DFT results

Within r2SCAN, Mg₁₃Ga₃ [Amm2, #38] is found to have a DOS at EF of 0.35 per eV per atom.
niobium triselenide [P2₁/m, #11] was studied in r2SCAN+rVV10, where its DOS at EF equals 0.29 per eV per atom.